DFT results

PBEsol+D3 gives the (0 0 1) surface plane of Sn₂AuLi₂ [#141] (9.8 Å thick film) (remark: doubtful: it includes the strain energy of another functional's geometry) an E_surf of 1.3 J m⁻². DFT (PBEsol) gives a Zn-on-Co substitution in CoY₃Sr [#166] (1/7 substitution) a density of states N(E) averaged over approximately EF ± 0.4 eV of 1.270 states/eV per atom. HSE06 hybrid DFT gives the (10-10) surface of Pd3Au3Ga2 [P-62m] (18.3 Å film) a density of states N(E) averaged over approximately EF ± 0.2 eV of 0.301 states/eV per atom. PET-OMat-S (machine-learned potential) gives PbPtHf₂ [#123] a K0 of 121 GPa. DFT (PBEsol) predicts that a (010)-cut slab of Zr₂O (≈8 Å thick, Zr → Ti substitution at the outermost Zr sites) has a magnetic moment per atom of 0.4 μ_B/atom. r²SCAN+D3(BJ)-ATM gives a neutral Cu vacancy (site 2 of 2) in AlCuPt [#164] (relative to the pure elements, supercell of 36 atoms) (remark: doubtful) an E_f of 0.1 eV. MS-B86bl predicts that neutral antisite Au on the Y sublattice in Au₃YCa₂ [#65] (24-site supercell) has a density of states N(E) averaged over approximately EF ± 0.4 eV of 0.575 states/eV per atom. HSE06 hybrid DFT gives the (1 0 0) surface plane of Ga₂In₃PSb₄ [#44] (8.8 Å thick film) a theoretical energy band gap of 1.1 eV. DFT (PBEsol) predicts that CdAg₂GeSe₃Te [#38] has a ΔEf of -0.2 eV atom⁻¹. r2SCAN meta-GGA predicts that a neutral B vacancy in NbTa₂B₆ [#162] (relative to the pure elements, supercell of 27 atoms) has an E_f of -0.2 eV. r2SCAN meta-GGA gives the (010) surface of La2ZnIrO6 [P21/c] (11.5 Å film) an E_surf of 1.4 J m⁻². MVS gives a Sc-on-vanadium substitution in VMgO₃ [#63] (1/8 substitution) a net spin magnetisation per cell of 5.998 Bohr magnetons and a maximum site-projected spin moment of 0.982 Bohr magnetons. r²SCAN+SOC gives the (1 0 0) surface plane of AlAg₃ [#12] (6.0 Å thick film) (remark: doubtful: it includes the strain energy of another functional's geometry) an E_surf of 1.1 J m⁻². r²SCAN+D3(BJ) predicts that RuNb₄ [#12] has a theoretical energy band gap of 0.0 eV. HSE06 hybrid DFT gives the neutral N interstitial in Ca₆Ge₂O [#14] (36-site supercell) a theoretical largest spacing between adjacent energy levels near the Fermi level of 0.310 eV, a theoretical gap between the highest occupied and lowest unoccupied levels of 0.310 eV, a net spin magnetisation per cell of 1 Bohr magnetons and a maximum site-projected spin moment of 0.024 Bohr magnetons. HSE06 hybrid DFT gives P substituting for Se (next to 3 Mg and 3 Pb) in MgPbSe2 [C2/m] (1 in 16) a theoretical largest spacing between adjacent energy levels near the Fermi level of 1.039 eV and a theoretical gap between the highest occupied and lowest unoccupied levels of 0.000 eV. HSE06 hybrid DFT predicts that a neutral O vacancy (site 5 of 6) in Zn₄CdMgO₆ [#6] (24-site supercell) has a theoretical largest spacing between adjacent energy levels near the Fermi level of 1.940 eV and a theoretical gap between the highest occupied and lowest unoccupied levels of 1.940 eV. DFT (PBEsol) predicts that Ti substituting for Sc in Sc2In2GaN5 [Immm] (1 in 6) (remark: doubtful: the moment doesn't fit the electron count, so bands are partly filled on this k-mesh) has a theoretical largest spacing between adjacent energy levels near the Fermi level of 0.911 eV and a theoretical gap between the highest occupied and lowest unoccupied levels of 0.000 eV. PET-OMat-S (machine-learned potential) predicts that a neutral Ti interstitial in Ti5Al2N3 [R-3m] (40-atom cell, from the pure elements) has an E_f of 3.8 eV. r²SCAN+SOC predicts that BaMgAg [P4/nmm] has a theoretical energy band gap of 0.0 eV. DFT (PBEsol) predicts that a neutral V vacancy (site 1 of 3) in HfV3O8 [Cm] (36-atom cell) has a density of states N(E) averaged over approximately EF ± 0.4 eV of 0.294 states/eV per atom, a spin polarization near the Fermi level of 57.14 %, a net spin magnetisation per cell of 4 Bohr magnetons and a maximum site-projected spin moment of 0.762 Bohr magnetons. mBEEF predicts that the (1 1 0) surface plane of AgPtO₂ [#12] (8.8 Å thick film) (remark: doubtful: the gap is so narrow that the bands may be crossed or inverted) has a theoretical direct gap Eg,dir of 0.080 eV. DFT (PBEsol) predicts that MoNb₅ [#65] has a length of lattice vector a of 3.238 Å, a cell length b of 13.62 Å, a c of 4.640 Å, a density of 9.101 g/cm³, a nearest-neighbor distance averaged over all atoms of 2.756 Å and a minimum nearest-neighbour distance of 2.733 Å. r2SCAN meta-GGA gives S substituting for F (2-fold site) in PdAgF4 [C2/c] (1 in 16) a ΔE_sub of 1.2 eV.